Calculated properties

- BaSrZrPdO6 (F-43m, #216): LC-ωPBE (remark: doubtful: the cell and its end members may not have kept one structure) mixing energy relative to Ba2ZrPdO6 and Sr2ZrPdO6 in the Fm-3m structure 4.678 meV atom⁻¹